Compound, System, Functional, Remark, Height of the conduction valley at 0.33 of the Γ-to-Z distance above the conduction band minimum in the pristine host [eV], Shift on doping of the conduction valley located 0.33 of the way from Γ to Z relative to the conduction band minimum [eV]
thallium-doped Si3Ge (P-4m2) containing 7.5×10²⁰ cm⁻³ of substitutional Tl_Ge (6.25% of that sublattice), "ordered alloy, periodic array of neutral dopants, at the undoped r2SCAN lattice, no spin-orbit coupling", LAK on r²SCAN geometries, not checked against measurements, 0.156, 0.012